Pa2F9 (I-43m): calculated and measured properties

Density. Calculations give 6.81 g/cm³ with DFT-r2SCAN. Experiment gives 6.83 g/cm³ (bcc).